[LAK on r2SCAN geometries] amorphous In-Ga-O with In:Ga = 1:1, O atom (bonded to 1 In and 3 Ga; 3.90 Å from the defect) at interstitial H (charge +1; as a hydroxyl; nearest metals Ga at 2.4 Å, In at 2.6 Å, In at 2.6 Å, In at 2.7 Å and In at 2.9 Å) (remark: such values missed their lab check; a learned potential made the glass): ¹⁷O C_Q = 3.23 MHz
[harmonic transition-state theory on RPBE//rev-vdW-DF2] dissociation of adsorbed CH3CH2I to adsorbed C2H5 and I on Mo(110) with 2.3 preadsorbed acetylacetonate ligands per nm², 1.75 nm² cell, acac: acetylacetonate (remark: the layer has a lower arrangement that the search missed; the reactant is unbound in this method, so this means little): log10 kf(200 °C) in s⁻¹ = 3.0, log10 kf(300 °C) in s⁻¹ = 4.8, log10 kf(400 °C) in s⁻¹ = 6.0
[hybrid DFT (HSE06)] monoclinic hafnia, In substitutional on Hf paired with an interstitial H atom, ground-state configuration in each charge state (remark: the pair may not be bound; not checked against measurements): ε(0/-2) − E_VBM at ΔV/V = -1.5% (hydrostatic) = 4.408 eV, ε(0/-2) − E_VBM at ΔV/V = +1.5% (hydrostatic) = 4.334 eV, (0/-2) charge transition level above the VBM at +2% biaxial strain in the (001) plane = 4.274 eV, (0/-2) charge transition level above the VBM at -1% strain under uniaxial stress along [100] = 4.420 eV, (0/-2) charge transition level above the VBM at +1% strain under uniaxial stress along [100] = 4.303 eV
[hybrid DFT (HSE06)] sinoite (disilicon dinitride oxide), Al substitutional on Si paired with a B substitutional on Si, ground-state configuration in each charge state (remark: the supercell may bias an open shell's anisotropy; not checked against measurements): ΔEf (q = -1, EF = E_VBM) at a hydrostatic volume change ΔV/V0 = -1.5% = -3 meV, ΔEf (q = -1, EF = E_VBM) at a hydrostatic volume change ΔV/V0 = +1.5% = 12 meV, formation enthalpy change of the defect in charge state -1 with -2% equibiaxial strain in the (001) plane, Fermi energy at the valence-band edge = -7 meV, formation enthalpy change of the defect in charge state -1 with +2% equibiaxial strain in the (001) plane, Fermi energy at the valence-band edge = 59 meV, formation energy relative to the unstrained crystal at -1% strain under [100] uniaxial stress, charge -1, Fermi energy at the valence band edge = 8 meV, formation energy relative to the unstrained crystal at +1% strain under [100] uniaxial stress, charge -1, Fermi energy at the valence band edge = -14 meV